O$_2$ as a molecular interstitial in an amorphous oxide with cation composition Ga:Zn = 5:1, n-type limit with E$_F$ at the CBM, vs. O$_2$ gas
functional: HSE06 hybrid DFT
remark: a learned potential made the glass; not checked against measurements, and a related check on crystals missed; without dispersion
standard deviation over sites beside voids of the formation energy (charge 0): 0.25 eV
standard deviation over sites beside voids of the formation energy (charge -1): 0.38 eV
standard deviation over sites beside voids of the formation energy (charge -2): 0.32 eV

O$_2$ as a molecular interstitial in an amorphous oxide with cation composition Ga:Zn = 1:1, n-type limit with E$_F$ at the CBM, vs. O$_2$ gas
functional: HSE06 hybrid DFT
remark: a learned potential made the glass; not checked against measurements, and a related check on crystals missed; without dispersion
standard deviation over sites beside voids of the formation energy (charge 0): 0.27 eV
standard deviation over sites beside voids of the formation energy (charge -1): 0.43 eV
standard deviation over sites beside voids of the formation energy (charge -2): 0.31 eV